Na3Te (Pm-3m)
functional: DFT (PBE)
theoretical density: 2.84 g/cm³
energy above the convex hull of competing phases: 173 meV/atom
atomization energy per atom: 1.95 eV atom⁻¹
electronic DOS g(EF): 0.68 per eV per atom

CaVHO2 (C2/c)
functional: DFT (r2SCAN)
theoretical smallest valence-to-conduction band separation at the same k-point: 0.63 eV

CrMoN2 (P63/mmc)
functional: DFT (r2SCAN)
formation energy per atom: -0.5 eV atom⁻¹

beta-LiGaO2
functional: evGW0 from r2SCAN
lowest direct quasiparticle bandgap at the evGW₀ level: 6.54 eV
experiment: band gap = 5.2 eV

LiSrAs (P-62m)
functional: DFT (r2SCAN)
theoretical band gap: 1.7 eV

Ca2CrSbO6 (P2_1/m)
functional: r2SCAN+U
formation energy per atom: -2.6 eV atom⁻¹

TlAg3S2 (R-3m)
functional: hybrid DFT (HSE06)
theoretical smallest valence-to-conduction band separation at the same k-point: 1.37 eV
theoretical density: 5.31 g/cm³
energy above the convex hull of competing phases: 48 meV/atom

ordered RbMg0.5Zn0.5F3 (Fm-3m)
functional: DFT (r2SCAN)
atomic volume: 14 Å3/atom